Within r²SCAN+rVV10, the trigonal Mn₂TiS₆(0001) surface (space group No. 164) (S termination above Ti and, on the other side, S termination above Mn, S and S) is found to have a mean E_surf of 0.18 J/m², an E_cleav of 22.6 meV/Å^2 and a directionally averaged mean tensile surface stress f of 0.1 N/m.
Within r²SCAN, the orthorhombic MgNb₂O₄(011) surface (space group No. 57) (Nb termination above 2 O and, on the other side, 2 O termination above MgNb) is found to have a mean E_surf of 2.23 J/m² and a directionally averaged mean tensile surface stress f of 2.0 N/m.
the hexagonal ScIr₃B₂(10-10) surface (space group No. 191) (half a plane of B termination above 2 Ir and, on the other side, half a plane of B termination above ScIr) was studied in r²SCAN, where its mean E_surf equals 2.06 J/m² and its directionally averaged mean tensile surface stress f equals 2.6 N/m.
Within r²SCAN, the hexagonal ScZn₂(0001) surface (space group No. 194) (half a plane of Sc termination above Zn and, on the other side, half a plane of Sc termination above 3 Zn) is found to have a mean E_surf of 1.53 J/m² and a directionally averaged mean tensile surface stress f of 1.7 N/m.
the cubic TbCu₄Ag(111) surface (space group No. 216) (Ag termination above Cu and, on the other side, 3 Cu termination above Tb) was studied in r²SCAN, where its mean E_surf equals 1.51 J/m² and its directionally averaged mean tensile surface stress f equals 0.7 N/m.
the rhombohedral CuCrSe₂(10-14) surface (space group No. 160) (Se termination above CrSe and, on the other side, Cu termination above CrSe) was studied in r²SCAN, where its mean E_surf equals 0.51 J/m² and its directionally averaged mean tensile surface stress f equals 0.5 N/m.
The (11-20) surface of Y6Ni20P13 (space group P-6) (ending in Y (out of YP) over P (out of YP2), Ni, Ni, P, Ni and 2 Ni and, on the other side, ending in Ni over P, 2 Ni, YP (out of YP2), Ni, P (out of YP) and Ni) was studied in r²SCAN, where its mean E_surf equals 1.78 J/m² and its directionally averaged mean tensile surface stress f equals 0.4 N/m.
Within r²SCAN, the (10-11) surface of Sr7CaPt2O12 (space group R32) (ending in O over 2 Sr and, on the other side, ending in Sr over O) is found to have a mean E_surf of 1.23 J/m², a position of filled surface states above the valence band edge of 0.33 eV, an offset of the empty surface band minimum below the bulk CBM of 1.44 eV and a directionally averaged mean tensile surface stress f of 0.7 N/m.
the rhombohedral Ba₃SrIrO₆(10-11) surface (space group No. 167) (O termination above BaSr and, on the other side, Ba termination above O) was studied in r²SCAN, where its mean E_surf equals 1.02 J/m² and its directionally averaged mean tensile surface stress f equals 0.5 N/m.
the rhombohedral Sm₂Co₅Ga₂(0001) surface (space group No. 166) (Co termination above Sm and, on the other side, Sm termination above 3 Co) was studied in r²SCAN, where its mean E_surf equals 1.46 J/m² and its directionally averaged mean tensile surface stress f equals 3.5 N/m.
Within r²SCAN, the hexagonal PrNi₅(10-11) surface (space group No. 191) (Ni termination above Ni and Ni and, on the other side, PrNi₂ termination above Ni) is found to have a mean E_surf of 2.02 J/m² and a directionally averaged mean tensile surface stress f of 1.9 N/m.
Within r²SCAN, the monoclinic LaMg₂Ni₂(100) surface (space group No. 12) (La termination above Mg and, on the other side, Mg termination above Ni) is found to have a mean E_surf of 0.99 J/m² and a directionally averaged mean tensile surface stress f of 0.3 N/m.
Within r²SCAN, the (101) surface of Y4PtGa3 (space group Imm2) (ending in Y over Ga, Y and Pt and, on the other side, ending in Y over Ga, Y and Ga) is found to have a mean E_surf of 1.37 J/m² and a directionally averaged mean tensile surface stress f of 1.5 N/m.
Within r²SCAN+rVV10, the monoclinic C₁₄H₁₀AgN₅O₃S₂(001) surface (space group No. 13) (O termination above AgNO and, on the other side, H termination above N) is found to have a mean E_surf of 0.42 J/m², a position of filled surface states above the valence band edge of 0.34 eV and a directionally averaged mean tensile surface stress f of 0.1 N/m.
Within r²SCAN, the tetragonal LaCoSi₃(101) surface (space group No. 107) (half a plane of La termination above Si) is found to have a mean E_surf of 1.43 J/m² and a directionally averaged mean tensile surface stress f of 2.2 N/m.
the trigonal La₃Al₄Ge₆(10-10) surface (space group No. 164) (AlGe₂ (out of Al₂Ge₃) termination above AlGe₂ (out of Al₂Ge₃) and 3 La and, on the other side, AlGe (out of Al₂Ge₃) termination above AlGe (out of Al₂Ge₃) and 3 La) was studied in r²SCAN, where its mean E_surf equals 0.93 J/m² and its directionally averaged mean tensile surface stress f equals 1.2 N/m.